Computed values

Calculations on Ag on Ge's site in rutile GeO2 in P42/mnm (charge -1, spin 1, about D2h symmetry, nucleus: Ag with 6 O at 2.04 to 2.06 Å, part of the defect and with the most spin) with r²SCAN on HSE06 geometries (remark: transition-metal guests' couplings missed their lab check; the orbital term is left out, and may be large) yield an axial ¹⁰⁷Ag hyperfine coupling b (A∥ = a + 2b) of 2.68 MHz.

Calculations on Ag on Al's site in alpha-Al2O3 in R-3c (charge 0, spin 1, about C3 symmetry, nucleus: Ag with 6 O at 2.04 to 2.13 Å, part of the defect and with the most spin) with r²SCAN on HSE06 geometries (remark: transition-metal guests' couplings missed their lab check; the orbital term is left out, and may be large) yield an axial ¹⁰⁷Ag hyperfine coupling b (A∥ = a + 2b) of 1.43 MHz.

With r²SCAN on HSE06 geometries, we obtain for Ag_Si in zinc-blende SiGe (an ordered alloy, charge -2, spin 1/2, about C1 symmetry, nucleus: Ag with 4 Ge at 2.44 to 2.49 Å, part of the defect, 2.49 Å from the atom with the most spin) (remark: transition-metal guests' couplings missed their lab check; the orbital term is left out, and may be large) an axial ¹⁰⁷Ag hyperfine coupling b (A∥ = a + 2b) of -13.7 MHz.